Simulation summary

| Crystal | Space group | Case | Functional | Remark | Result |
|---|---|---|---|---|---|
| MgHfIrGa | F-43m | - | hybrid DFT (HSE06) | - | density of states within about 0.2 eV of the Fermi level 0.318 states/eV per atom; mean Fermi velocity 5.371 10⁵ m/s; shear modulus (Hill average) 45.85 GPa; Young's modulus (Hill average) 124.2 GPa; elastic constant C11 167.1 GPa; elastic constant C12 130.3 GPa |
| YRe2Ga2C | P4/mmm | - | DFT (r2SCAN) | - | density of states within about 0.2 eV of the Fermi level 0.419 states/eV per atom |
| BaCu4As2 | Cmmm | +2.4% isotropic strain within the (100) plane | DFT (PBEsol) | without LO-TO splitting | highest zone-center phonon frequency 265 cm⁻¹ |
| HgZn7S4Se4 | P3m1 | - | Stillinger-Weber (force field) | - | volume 21.9 Å³ per atom |
| HfNb2N3 | P-6m2 | - | DFT (PBEsol) | without LO-TO splitting | highest zone-center phonon frequency 652 cm⁻¹ |
| IGZO (InGaZnO4) | R3m | -2% isotropic strain within the (11-20) plane | DFT (PBEsol) | - | volume 11.4 Å³ per atom |
| SrCaIr4Ge4 | Cmmm | - | PET-OMat-S (machine-learned potential) | - | volume 18.9 Å³ per atom |
| Sc3GaO | Pm-3m | - | DFT (PBEsol) | - | Poisson's ratio (Hill average) 0.232; longitudinal speed of sound in a polycrystal 6.834 km/s; transverse speed of sound in a polycrystal 4.037 km/s; elastic Debye temperature 528.6 K |
| AlB2N3 | Imm2 | - | DFT (r2SCAN) | - | bulk modulus 308 GPa |
| HfV2C2 | Immm | - | HISS+SOC | - | theoretical band gap 0.00 eV |
| Ba3CaSe4 | P4/mmm | -1.5% uniaxial strain along [110] | DFT (r2SCAN) | without LO-TO splitting | highest zone-center phonon frequency 189 cm⁻¹ |
| Li4TiSnO6 | C2/m | - | DFT (r2SCAN) | - | static dielectric constant 18.7 |